At the r2SCAN meta-GGA level, BaPbMnO₄ in I4mm shows a gain of a spin spiral over the lowest collinear order of 0.0 meV per magnetic atom, a twist of the spin spiral of 0 ° per nm, an angle from collinear of the spiral's nearest spins that turn of 0.00 ° and a share of a twist's cost that competing couplings take away of 25 %. According to r2SCAN+U+rVV10, molysite (FeCl3) in R-3 has a gain of a spin spiral over the lowest collinear order of 0.0 meV per magnetic atom, a twist of the spin spiral of 0 ° per nm, an angle from collinear of the spiral's nearest spins that turn of 0.00 ° and a share of a twist's cost that competing couplings take away of 35 %.